{"formula": "amorphous InGaZnO4", "case": "Zn atom (bonded to 5 O; 3.92 Å from the defect) at interstitial H (charge -1; as H on metal; nearest metals Zn at 1.8 Å, Ga at 1.8 Å, In at 2.1 Å, In at 2.7 Å and Zn at 3.1 Å)", "xc": "DFT-r2SCAN", "remark": "such values missed their lab check; a learned potential made the glass; usually not the lowest form at this charge", "quadrupole coupling C_Q of ⁶⁷Zn [MHz]": 28.9, "field-gradient asymmetry η": 0.20}